Calculated properties

| crystal | symmetry | system | theory | remark | ΔE_sub [eV] |
|---|---|---|---|---|---|
| AlNb₃V₈ | #156 | Ti on the vanadium site (Ti_V) (site 2 of 4), 1 in 24 | r²SCAN+SOC | doubtful: it includes the strain energy of another functional's geometry | 0.4 |